Computed values

| Compound | Space group | Functional | Unit cell dimension a [Å] | b lattice parameter [Å] | Lattice constant c [Å] | Density [g/cm³] | Mean nearest-neighbour distance [Å] | Conventional unit cell angle β [degrees] | measured |
|---|---|---|---|---|---|---|---|---|---|
| monoclinic BiNbO$_4$ | P2/c | DFT (PBE) | 5.288 | 5.738 | 5.410 | 7.441 | 2.006 | 95.74 | BiNbO4 (phase not stated): density = 7.297 g/cm³ (from XRD lattice parameters) |